First-principles data

- Ti3AlC (Pm-3m), Ga substituting for Ti, 1 in 24: DFT (PBEsol) near-Fermi-level density of states (DOS, window half-width ≈ 0.4 eV) 0.659 states/eV per atom
- CePd2Al2In6 (C2/m): HSE06 hybrid DFT magnetic moment per atom 0.09 μ_B/atom